DFT results

Crystal & Space group & System & Functional & Result \\
\hline
tetragonal AlMoO(PO$_4$)$_2$ & I4cm & - & r²SCAN+U & largest atomic magnetic moment 0.43 μ_B; magnetization 0.00 T; magnetic energy difference ΔE = E$_{other}$ − E$_{FM}$ (lowest-energy other order) -1 meV per magnetic atom \\
hexagonal Mn$_2$Cu$_3$Al & P6$_3$/mmc & double counting: fixed, kelvin: 600 & PBEsol+DMFT at 600 K with a fixed double counting, paramagnetic & PM-state E$_{gap}$ (DMFT) 0.0 eV; largest long-lived local moment of the paramagnet along a single axis from dynamical mean-field theory 3.6 μ_B; maximum DMFT instantaneous local moment √⟨m_z²⟩ 3.75 μ_B \\